Simulation summary

1. IGZO (InGaZnO4) (P2/m, monoclinic), vacancy–Zn complex (Va_O–Zn_Ga), Ga and Zn ordered in rows, charge +1, on the O site with 2 Ga at 1.88 to 2.15 Å and 2 Zn at 1.97 Å, atom: Zn with 4 O at 1.94 to 2.08 Å, part of the defect: r²SCAN ΔSCF (remark: such values missed their lab check, which had only other elements) ΔEB(Zn 2p) relative to the perfect crystal 0.79 eV, Zn 2p initial-state CLS vs. defect-free bulk 1.00 eV, final-state contribution to the Zn 2p core-level shift relative to the perfect crystal -0.21 eV